ZrSi₂N₄ (space group P2₁/m) | PBEsol (remark: doubtful) | mean electron effective mass: 1.59 m_e
AlCo (space group P6₃/mmc) | PET-OMat-S (machine-learned potential) | volume: 12.3 Å³/atom